Rb2Y2ZrS6 in C2/m / r²SCAN / r2SCAN E_g w/o SOC 2.29 eV